| crystal | space group | method | result |
|---|---|---|---|
| NbZrS₃Te | No. 156 | HSE06+D3(BJ) | C33 70.08 GPa; C44 22.70 GPa; polycrystalline Poisson's ratio ν (Hill average) 0.201 |
| Ca2InSn | P4/mmm | DFT-HSE06 | C33 82.48 GPa; C44 32.96 GPa; polycrystalline Poisson's ratio ν (Hill average) 0.199; isotropic aggregate VP 4.051 km/s; polycrystalline shear wave velocity 2.484 km/s; Debye temperature derived from elastic moduli 269.1 K |
| Hf₂NbCN | No. 160 | DFT-PBEsol | C33 422.4 GPa; C44 120.5 GPa; direction-averaged Drude plasma frequency 2.428 eV; ħω_p,ab 2.275 eV; Drude plasma energy ħω_p along the c axis 2.710 eV; (ρλ)_avg over directions 30.82 10⁻¹⁶ Ω m² |
| Lu3As2Bi | P-3m1 | DFT-PBEsol | C33 123.8 GPa; C44 66.09 GPa; polycrystalline Poisson's ratio ν (Hill average) 0.253; isotropic aggregate VP 3.702 km/s; polycrystalline shear wave velocity 2.130 km/s; Debye temperature derived from elastic moduli 243.8 K |
| TaNi2Al3 | P4/mmm | DFT-PBEsol | C33 212.7 GPa; C44 128.8 GPa; direction-averaged Drude plasma frequency 4.756 eV; ħω_p,ab 4.720 eV; Drude plasma energy ħω_p along the c axis 4.828 eV; (ρλ)_avg over directions 12.72 10⁻¹⁶ Ω m² |
| Re2S2SeTe | P3m1 | rVV10 | C33 58.01 GPa; C44 8.13 GPa; polycrystalline Poisson's ratio ν (Hill average) 0.300 |
| PtCoO₂ | No. 166 | DFT-r2SCAN | C33 706.5 GPa; C44 85.42 GPa; polycrystalline Poisson's ratio ν (Hill average) 0.310; isotropic aggregate VP 6.024 km/s; polycrystalline shear wave velocity 3.163 km/s; Debye temperature derived from elastic moduli 484.5 K |
| TaTi₅C₃N₃ | No. 99 | DFT-PBEsol | C33 622.2 GPa; C44 184.5 GPa; polycrystalline Poisson's ratio ν (Hill average) 0.215; isotropic aggregate VP 9.029 km/s; polycrystalline shear wave velocity 5.442 km/s; Debye temperature derived from elastic moduli 836.8 K |
| SrCdSi | No. 194 | DFT-PBEsol | C33 48.39 GPa; C44 34.05 GPa; polycrystalline Poisson's ratio ν (Hill average) 0.211; isotropic aggregate VP 4.327 km/s; polycrystalline shear wave velocity 2.619 km/s; Debye temperature derived from elastic moduli 292.7 K |
| CsAsSTe | R3m | DFT (LDA) | C33 82.86 GPa; C44 24.52 GPa; polycrystalline Poisson's ratio ν (Hill average) 0.276; isotropic aggregate VP 3.672 km/s; polycrystalline shear wave velocity 2.042 km/s; Debye temperature derived from elastic moduli 220.5 K |
| LaScNi₄In₂ | No. 187 | DFT-HSE06 | C33 122.0 GPa; C44 26.84 GPa; polycrystalline Poisson's ratio ν (Hill average) 0.351; isotropic aggregate VP 4.178 km/s; polycrystalline shear wave velocity 2.000 km/s; Debye temperature derived from elastic moduli 256.4 K |
| SrMgZn₂Ga₂ | No. 164 | DFT-PBEsol | C33 77.18 GPa; C44 23.75 GPa; direction-averaged Drude plasma frequency 5.048 eV; ħω_p,ab 5.179 eV; Drude plasma energy ħω_p along the c axis 4.773 eV; (ρλ)_avg over directions 15.04 10⁻¹⁶ Ω m² |
| BaFe₂PAs | No. 107 | DFT-HSE06 | C33 100.8 GPa; C44 51.54 GPa; polycrystalline Poisson's ratio ν (Hill average) 0.238; isotropic aggregate VP 5.083 km/s; polycrystalline shear wave velocity 2.982 km/s; Debye temperature derived from elastic moduli 374.2 K |
| FeCoSi₄ | No. 97 | DFT-HSE06 | C33 404.1 GPa; C44 116.4 GPa; highest zone-center phonon frequency of the computed cell 454.7 1/cm; polycrystalline Poisson's ratio ν (Hill average) 0.250; isotropic aggregate VP 8.393 km/s; polycrystalline shear wave velocity 4.844 km/s |
| RbCaSbI₆ | No. 149 | DFT-PBEsol | C33 6.16 GPa; C44 4.11 GPa; polycrystalline Poisson's ratio ν (Hill average) 0.335; isotropic aggregate VP 1.763 km/s; polycrystalline shear wave velocity 0.879 km/s; Debye temperature derived from elastic moduli 81.43 K |
| Pd5Ag4 | I4/mmm | DFT-PBEsol | C33 203.2 GPa; C44 80.79 GPa; polycrystalline Poisson's ratio ν (Hill average) 0.350; isotropic aggregate VP 4.511 km/s; polycrystalline shear wave velocity 2.166 km/s; Debye temperature derived from elastic moduli 291.6 K |
| Ti₄Ir | No. 87 | DFT-PBEsol | C33 235.1 GPa; C44 80.22 GPa; polycrystalline Poisson's ratio ν (Hill average) 0.303; isotropic aggregate VP 5.455 km/s; polycrystalline shear wave velocity 2.900 km/s; Debye temperature derived from elastic moduli 386.7 K |
| Ni₅BiTe₂ | No. 139 | rVV10 | C33 64.18 GPa; C44 24.44 GPa; polycrystalline Poisson's ratio ν (Hill average) 0.316 |
| Ba2PtCuN | P4/mmm | DFT-PBEsol | C33 262.5 GPa; C44 20.48 GPa; polycrystalline Poisson's ratio ν (Hill average) 0.292; isotropic aggregate VP 3.734 km/s; polycrystalline shear wave velocity 2.022 km/s; Debye temperature derived from elastic moduli 232.4 K |
| Sn2ZrS4Te2 | P3m1 | r2SCAN+rVV10 | C33 30.41 GPa; C44 8.02 GPa; polycrystalline Poisson's ratio ν (Hill average) 0.269 |
| TaNiAs | No. 194 | DFT-r2SCAN | C33 245.1 GPa; C44 84.76 GPa; polycrystalline Poisson's ratio ν (Hill average) 0.343; isotropic aggregate VP 5.018 km/s; polycrystalline shear wave velocity 2.453 km/s; Debye temperature derived from elastic moduli 336.9 K |
| AuCu3Li4 | P4/mmm | DFT-PBEsol | C33 78.51 GPa; C44 42.74 GPa; polycrystalline Poisson's ratio ν (Hill average) 0.291 |
| HfZrGe₂As₂ | No. 99 | DFT-HSE06 | C33 245.7 GPa; C44 51.12 GPa; polycrystalline Poisson's ratio ν (Hill average) 0.247; isotropic aggregate VP 5.101 km/s; polycrystalline shear wave velocity 2.956 km/s; Debye temperature derived from elastic moduli 369.2 K |
| Zr₂SnS₂Se₄ | No. 156 | rVV10 | C33 40.33 GPa; C44 9.65 GPa; polycrystalline Poisson's ratio ν (Hill average) 0.257 |